single O$_{2}$ molecule in an interstitial position in amorphous 2:1 Ga-Zn oxide | DFT-HSE06 (remark: a learned potential made the glass; not checked against measurements, and a related check on crystals missed) | standard deviation over sites beside voids of the transition level (0/-2) 0.32 eV | standard deviation over sites beside voids of the transition level (0/-1) 0.46 eV | standard deviation over sites beside voids of the transition level (-1/-2) 0.32 eV